| compound | symmetry | case | theory | remark | ΔE (vs. R32 phase) [meV/atom] |
|---|---|---|---|---|---|
| Be₂KBO₃F₂ | R3̄c | - | PBE+D3 | - | 0.010 |
| AlTiO₃ | P6₃/mmc | - | DFT-PBEsol | - | 160.5 |
| hexagonal AlYO₃ | P6₃/mmc | - | MACE-MPA-0 (machine-learned potential) | - | -140.1 |
| SnZnO₃ | R32 | relaxed from R3 | DFT-PBEsol | - | 0.000 |
| rutile SnO₂ | P4₂/mnm | - | DFT-PBE | - | -364.8 |
| γ-Ag₃SI | - | - | DFT-PBE | - | -10.71 |
| AlVO₃ | R3̄ | - | DFT-PBE | doubtful: it includes the strain energy of another functional's geometry | -9.18 |